DFT results

formula & functional & result \\
\hline
MnPt(110)/RbDyO₂(101̄4) interface & r²SCAN+rVV10 & shortest nearest-neighbor distance across the interface 1.94 Å; interface dipole potential step ΔV 2.99 eV \\
Cd(0001)/cubic C(111) interface & r²SCAN+rVV10 & shortest nearest-neighbor distance across the interface 2.36 Å; interface dipole potential step ΔV -1.11 eV \\
Ti₅Te₄(100)/ScNiSb(110) interface & r²SCAN+rVV10 & shortest nearest-neighbor distance across the interface 2.50 Å; interface dipole potential step ΔV -0.142 eV \\
NdS(100)/PdP₂O₆(010) interface & r²SCAN+rVV10 & shortest nearest-neighbor distance across the interface 2.30 Å \\
P63/mmc TaS2(0001) on Fm-3m LiI(110), fit 3 & r²SCAN+rVV10 & shortest nearest-neighbor distance across the interface 3.22 Å; interface dipole potential step ΔV 0.240 eV \\
Ti(101̄0)/CaB₂O₄(001) interface, lattice match 3 & r²SCAN+rVV10 & shortest nearest-neighbor distance across the interface 1.94 Å; interface dipole potential step ΔV 1.68 eV \\
P63/mmc Re(0001) on P42/mnm RuIn3(101) & r²SCAN+rVV10 & shortest nearest-neighbor distance across the interface 2.58 Å; interface dipole potential step ΔV 1.05 eV \\
TiRu(110)/Ge(100) interface & r²SCAN+rVV10 & shortest nearest-neighbor distance across the interface 2.44 Å; interface dipole potential step ΔV 0.188 eV \\
TaB₂(101̄1)/hexagonal CdSe(0001)A interface & r²SCAN+rVV10 & shortest nearest-neighbor distance across the interface 2.00 Å; interface dipole potential step ΔV -0.374 eV \\
δ-NbN(100)/LaTaO₄(001) interface & r²SCAN+rVV10 & shortest nearest-neighbor distance across the interface 2.12 Å; interface dipole potential step ΔV 0.302 eV \\
RbPrSe₂(0001)/Si(111) interface, lattice match 2 & r²SCAN+rVV10 & shortest nearest-neighbor distance across the interface 3.43 Å \\
Fm-3m TaC(100) on F-43m AlSb(100) & r²SCAN+rVV10 & shortest nearest-neighbor distance across the interface 2.03 Å; interface dipole potential step ΔV -1.22 eV \\